First-principles data

compound & space group & system & method & result \\
\hline
4H-SiC & - & Tiᵢ, 4H polytype, charge +3, spin 1/2, about Cs symmetry, nucleus: C with 4 Si at 1.91 to 2.13 Å and 1 Ti at 1.96 Å, 1.96 Å from the atom with the most spin & DFT-HSE06 & isotropic ¹³C hyperfine coupling constant -4.25 MHz; anisotropic ¹³C HFC A_aniso (A∥ = A_iso + 2A_aniso) -2.10 MHz; net spin within the atom's Voronoi cell 0.017 electrons; net p-electron spin within the atom's projector augmented-wave sphere 0.004 electrons \\
cubic C & No. 227 & v_{C}-Hᵢ complex, charge -2, spin 1/2, about Cs symmetry, nucleus: C with 4 C at 1.51 to 1.56 Å, 1.51 Å from the atom with the most spin, mean of 2 alike & PBEsol on HSE06 geometries & isotropic ¹³C hyperfine coupling constant -5.59 MHz; anisotropic ¹³C HFC A_aniso (A∥ = A_iso + 2A_aniso) 1.77 MHz; net spin within the atom's Voronoi cell 0.011 electrons \\